| Crystal | Space group | System | Theory | Remark | Lowest plasmon excitation energy (polarization-averaged or polarized along the best-conducting direction) [eV] |
|---|---|---|---|---|---|
| In$_{2}$NbMoS$_{4}$ | Pmm2, no. 25 | - | r²SCAN, for the best-conducting or the mean polarisation | above a zero of ε1 at 1.57 eV that is too damped to count | 8.85 |
| SrBiI | P4/nmm | wavelength: 633, thickness: 10 | PBEsol, for the best-conducting or the mean polarisation | - | 2.33 |
| LiTl$_{2}$Bi | Fm$\bar{3}$m, no. 225 | - | r²SCAN, for the best-conducting or the mean polarisation | above a zero of ε1 at 0.22 eV that is too damped to count | 10.89 |
| Hg$_{3}$Ge | R$\bar{3}$m, no. 166 | wavelength: 633, thickness: 10 | PBE, for the best-conducting or the mean polarisation | - | 9.05 |